Simulation summary

compound; system; method; remark; result
a-In-Ga-O (cation ratio In:Ga = 2:1); "In atom (bonded to 6 O; 3.06 Å from the defect) at interstitial H (charge -1; as a hydroxyl; nearest metals In at 2.4 Å, Ga at 2.4 Å, In at 2.6 Å, In at 2.6 Å and In at 3.1 Å)"; HSE06 on r2SCAN geometries; "such values missed their lab check, which had only other elements; a learned potential made the glass; metals trap two of the electrons, and in HSE06 such forms are almost never as stable as charge +1; includes a lasting rearrangement of the glass"; quadrupole coupling C_Q of ¹¹⁵In 142 MHz
a-In-Ga-O (cation ratio In:Ga = 3:1); "In atom (neighbours O at 2.09, 2.09, 2.18, 2.26, 2.28 and 2.32 Å; nearest metal Ga at 3.03 Å; 2.67 Å from the defect) at an O vacancy (charge +2; the missing O was bonded to 2 In and 2 Ga; nearest metals Ga at 2.0 Å, Ga at 2.1 Å, In at 2.6 Å, In at 2.7 Å and In at 3.6 Å)"; LAK on r2SCAN geometries; "such values missed their lab check, which had only other elements; a learned potential made the glass"; "quadrupole coupling C_Q of ¹¹⁵In -246 MHz; field-gradient asymmetry η 0.55"